Calculated properties

orthorhombic Hf₃TaPt₈ (Immm) was studied in MACE-MPA-0 (machine-learned potential) (remark: doubtful: the cell and its end members may not have kept one structure), where its energy of mixing from HfPt2 and TaPt2 in the I4/mmm structure equals -0.941 meV/atom.